We ran r²SCAN+rVV10 on Mg$_{3}$WPd$_{12}$ (P4/mmm, no. 123) and found that its electronic DOS in a window of about ±0.4 eV centered on the Fermi energy is 0.688 states/eV per atom. We ran LDA on Ru3Ir3Co (Cm) (spins 120° spiral) and found that its electronic DOS in a window of about ±0.4 eV centered on the Fermi energy is 1.145 states/eV per atom and its maximum site-projected spin moment is 0.217 Bohr magnetons. We ran r2SCAN on Y$_{4}$CoRh$_{5}$Sn$_{4}$ (Pm, no. 6) (remark: doubtful: the average over energy may be far from the value at the Fermi level itself, and can even change the other way) and found that its electronic DOS in a window of about ±0.4 eV centered on the Fermi energy is 0.534 states/eV per atom. We ran rev-vdW-DF2 on Nb$_{2}$SnReSe$_{8}$ (Cm, no. 8) (uniaxially strained by +1.5% along [010]) (remark: doubtful: the average over energy may be far from the value at the Fermi level itself, and can even change the other way) and found that its electronic DOS in a window of about ±0.4 eV centered on the Fermi energy is 0.432 states/eV per atom. We ran r²SCAN-L on YGa$_{3}$ (I4/mmm, no. 139) and found that its electronic DOS in a window of about ±0.4 eV centered on the Fermi energy is 0.487 states/eV per atom. When SiCoGe (Pnma, no. 62) (uniaxially strained by +1% along [010]) is calculated with N12, the electronic DOS in a window of about ±0.4 eV centered on the Fermi energy is 0.578 states/eV per atom, the energy relative to the unstrained structure is 0.630 meV atom⁻¹ and the uniaxial stress σ (positive in tension) is 1.327 GPa. When HfNbMo$_{2}$S$_{8}$ (P$\bar{6}$m2, no. 187) is calculated with vdW-DF3-opt1, the electronic DOS in a window of about ±0.4 eV centered on the Fermi energy is 0.291 states/eV per atom. When Sc$_{9}$Al$_{3}$N$_{2}$ (P$\bar{3}$m1, no. 164) (at 4 gigapascals) is calculated with LDA (remark: doubtful: the average over energy may be far from the value at the Fermi level itself, and can even change the other way), the electronic DOS in a window of about ±0.4 eV centered on the Fermi energy is 0.752 states/eV per atom. We ran r2SCAN on Ta$_{6}$Al$_{7}$ (R$\bar{3}$m, no. 166) (uniaxially strained by -3% along [11$\bar{2}$0]) and found that its electronic DOS in a window of about ±0.4 eV centered on the Fermi energy is 0.557 states/eV per atom, its energy relative to the unstrained structure is 13.44 meV atom⁻¹ and its uniaxial stress σ (positive in tension) is -9.234 GPa. We ran PBEsol on Ta$_{2}$Ir$_{5}$RuGe$_{4}$ (I4/mmm, no. 139) (ε$_{biax}$ = +1.6% in the (001) plane) and found that its electronic DOS in a window of about ±0.4 eV centered on the Fermi energy is 0.556 states/eV per atom and its average of the two in-plane principal stresses (tension taken as positive) is 6.359 GPa. We ran LAK on TiAl$_{2}$ (I4$_{1}$/amd, no. 141) (at 10 gigapascals) and found that its electronic DOS in a window of about ±0.4 eV centered on the Fermi energy is 0.367 states/eV per atom. We ran HSE06 on Ag$_{2}$HgGeSe$_{2}$Te$_{2}$ (Ama2, no. 40) and found that its electronic DOS in a window of about ±0.4 eV centered on the Fermi energy is 0.134 states/eV per atom. We ran r2SCAN on Fe$_{3}$Zn (R$\bar{3}$m, no. 166) (in the ferromagnetic phase) and found that its electronic DOS in a window of about ±0.4 eV centered on the Fermi energy is 0.738 states/eV per atom, its DOS spin polarization near E$_{F}$ is -61.98 % and its maximum site-projected spin moment is 2.882 Bohr magnetons. We ran r2SCAN on Pt$_{3}$CuNiAl$_{3}$ (I4mm, no. 107) (ε$_{biax}$ = +1% in the (100) plane) and found that its electronic DOS in a window of about ±0.4 eV centered on the Fermi energy is 0.426 states/eV per atom, its energy relative to the unstrained structure is 2.203 meV atom⁻¹ and its average of the two in-plane principal stresses (tension taken as positive) is 2.548 GPa. When Mg$_{2}$CdGe$_{4}$O$_{7}$ (R3m, no. 160) is calculated with LDA, the electronic DOS in a window of about ±0.4 eV centered on the Fermi energy is 0.220 states/eV per atom. When Ga$_{5}$Al$_{3}$N$_{4}$Sb$_{4}$ (R3m, no. 160) is calculated with PBEsol, the electronic DOS in a window of about ±0.4 eV centered on the Fermi energy is 0.270 states/eV per atom.